DFT results

tetragonal EuGdN2 (europium gadolinium nitride) [P4/mmm, no. 123]
functional: r2SCAN
largest atomic moment: 6.93 μB
magnetisation: 2.42 T
size of the spin polarisation at Fermi level: 100 %
lead of parallel spins over the best other order: 16 meV per magnetic atom

GdFeF6 [Fm-3m]
functional: PBE
largest atomic moment: 6.76 μB
magnetisation: 0.16 T